Calculated properties

With r²SCAN+U, we obtain for MnMo2O7 (C2/m) a ΔEf of -1.93 eV per atom. Calculations on Cs2Ag2F5 (P4/mmm) with DFT (r2SCAN) yield a ΔEf of -2.06 eV per atom. Calculations on Bi2CuBr3 (C2/m) with vdW-DF-cx yield a ΔEf of -0.35 eV per atom. With r²SCAN+rVV10, we obtain for BaSr2S3 (P63/mmc) a ΔEf of -2.45 eV per atom. With r²SCAN+rVV10, we obtain for CsMnH3 (R-3m) a ΔEf of -0.16 eV per atom. Calculations on TiNi4Zn (Amm2) with DFT (PBE) yield a ΔEf of -0.35 eV per atom. With DFT (r2SCAN), we obtain for CaLaCoO4 (P4/nmm) (no spin) a ΔEf of -2.71 eV per atom. Calculations on CdNi4Mn7F24 (P2) with r²SCAN+U yield a ΔEf of -2.69 eV per atom. Calculations on Na2CuSbS4 (I-42m) with DFT (r2SCAN) yield a ΔEf of -0.66 eV per atom. Calculations on NiRuTaTe2 (P-1) with r²SCAN+rVV10 yield a ΔEf of -0.33 eV per atom. With DFT (r2SCAN), we obtain for CoMn2TaO6 (P1) a ΔEf of -2.21 eV per atom. With DFT (r2SCAN), we obtain for Cu3V2O8 (P21/c) a ΔEf of -1.71 eV per atom. Calculations on U4BC3 (C2/m) with DFT (r2SCAN) yield a ΔEf of -0.35 eV per atom. Calculations on KLiSiF6 (F-43m) with DFT (PBE) yield a ΔEf of -3.09 eV per atom. Calculations on Rb7Ni2F11 (I4/mmm) with r²SCAN+U yield a ΔEf of -2.77 eV per atom. Calculations on Ti3Ta6C7Br2 (P3m1) with r²SCAN+rVV10 yield a ΔEf of -0.92 eV per atom. With DFT (r2SCAN), we obtain for Gd3Sn2Si (Cmcm) a ΔEf of -0.78 eV per atom. With r²SCAN+rVV10, we obtain for SbO2F (C2/m) a ΔEf of -1.73 eV per atom. Calculations on Ti4Re3Cu (P4/mmm) with DFT (r2SCAN) yield a ΔEf of -0.38 eV per atom. Calculations on Sr2SiS4 (P21) with DFT (r2SCAN) yield a ΔEf of -1.82 eV per atom. With DFT (r2SCAN), we obtain for Na2CaSiO4 (I-4) a ΔEf of -2.67 eV per atom. With DFT (PBE), we obtain for Mn3(CO3)2Br2 (P-3) a ΔEf of -1.18 eV per atom. With r²SCAN+U, we obtain for KV2F6 (P4/mmm) a ΔEf of -3.14 eV per atom. With DFT (r2SCAN), we obtain for ThTaO3(BO3) (Cmcm) a ΔEf of -3.23 eV per atom.